{"formula": "Hf₂SSe₇SnZr", "sg": "Cm", "xc": "r²SCAN+rVV10", "calculated density [g cm⁻³]": 6.144, "average nearest-neighbour interatomic distance [Å]": 2.637, "a [Å]": 13.09, "unit-cell parameter b [Å]": 7.542, "cell length c [Å]": 7.668, "∠(a, c) of the conventional cell [°]": 124.7}
{"formula": "In₄NbO₁₆Ta₃", "sg": "C2", "xc": "r²SCAN", "calculated density [g cm⁻³]": 7.683, "average nearest-neighbour interatomic distance [Å]": 1.961, "a [Å]": 9.679, "unit-cell parameter b [Å]": 11.58, "cell length c [Å]": 7.080, "∠(a, c) of the conventional cell [°]": 132.6}